Formula, Symmetry, Functional, Result
In3CdBa, I4mm, DFT (r2SCAN), crystal density 6.695 g/cm³; average nearest-neighbor distance 3.049 Å; cell length a 4.873 Å; c lattice constant 12.41 Å; average distance from the Cd site to its 5 nearest neighbors 2.919 Å
Y2LuAuZn2, P-3m1, DFT-PBEsol, crystal density 8.754 g/cm³; average nearest-neighbor distance 2.965 Å; cell length a 4.947 Å; c lattice constant 6.091 Å; average distance from the Lu site to its 8 nearest neighbors 3.013 Å
Sc3Ag2Zn3, P-62m, DFT (r2SCAN), crystal density 5.988 g/cm³; average nearest-neighbor distance 2.749 Å; average distance from the Ag site to its 9 nearest neighbors 2.795 Å
HfH2SeS, C2/m, r2SCAN+D3(BJ), crystal density 4.851 g/cm³; average nearest-neighbor distance 1.847 Å; cell length a 18.00 Å; lattice constant b 3.695 Å; c lattice constant 6.388 Å; angle β between the conventional lattice vectors a and c 110.0 deg
ordered Sn0.75Ge0.25O, I4mm, r2SCAN+rVV10, crystal density 6.266 g/cm³; average nearest-neighbor distance 2.120 Å; cell length a 5.275 Å; c lattice constant 9.387 Å; average distance between Sn and its 4 nearest neighbours 2.213 Å; average distance between Ge and its 4 nearest neighbours 2.065 Å
Zn3Mg2S3Se2, Cm, hybrid DFT (HSE06), crystal density 3.717 g/cm³; average nearest-neighbor distance 2.399 Å; cell length a 13.27 Å; lattice constant b 3.966 Å; c lattice constant 9.776 Å; angle β between the conventional lattice vectors a and c 119.9 deg
KCsH2Br4, I422, hybrid DFT (HSE06), crystal density 3.103 g/cm³; average nearest-neighbor distance 2.191 Å; cell length a 7.656 Å; c lattice constant 9.014 Å; Br-site bond distance averaged over the first neighbor shell 1.700 Å
InLuRb2I6, Fm-3m, DFT (r2SCAN), crystal density 4.143 g/cm³; average nearest-neighbor distance 3.289 Å; cell length a 12.51 Å; average distance between Rb and its 12 nearest neighbours 4.427 Å